PBEsol gives Ge2HfO8Si [Pmmm] (in the unit cell of HfSn2SiO8) a m_h* (harmonic average over directions) of 1.913 m_e.

PET-OMAD-S (machine-learned potential) gives LiAgIn2Te4 [I-4] a K_0 of 33 GPa.